With HSE, we obtain for ZnNiRhSc [F-43m] a density of states within about 0.2 eV of the Fermi energy of 0.421 states/eV per atom, a Fermi velocity averaged over the Fermi surface of 3.849 10⁵ m/s, a G_Hill of 40.01 GPa, a Young's modulus (Voigt–Reuss–Hill average) of 110.1 GPa, an elastic tensor component C11 of 167.5 GPa and an elastic tensor component C12 of 137.1 GPa.